DFT results

Task: estimate the DFT (r2SCAN) result for TiRu3Al5 [Imm2] (at 7.5 GPa).
Answer: distance from titanium to the furthest atom in its first coordination sphere 2.932 Å and ΔV/V0 -4.827 %

Q: What does DFT-PBEsol give for TiV2Ta3Ge3 [Amm2]?
A: The distance from titanium to the furthest atom in its first coordination sphere is 3.024 Å.

Q: What does r2SCAN+D3(BJ) give for Hf2TiTe6 [C2/m] (+1% biaxial strain in the (100) plane)?
A: The distance from titanium to the furthest atom in its first coordination sphere is 2.803 Å and the lattice strain perpendicular to the (100) planes is -1.020 %.

Task: estimate the DFT (r2SCAN) result for TiAlO3 [Pnma] (-1.5% uniaxial strain along [010]).
Answer: distance from titanium to the furthest atom in its first coordination sphere 2.299 Å and mean transverse strain ε_trans 0.424 %